Computed values

With WC, we obtain for Ga5In5NiLa2 (space group I-4m2, No. 119) ((001) in-plane biaxial strain of +1.6%, no out-of-plane cell relaxation) a theoretical band gap of 0.00 eV.

Calculations on ScCsRb2F6 (space group I4/m, No. 87) with GGA-PBEsol (remark: doubtful) yield a hole mass (harmonic mean over directions) of 3.612 m_e.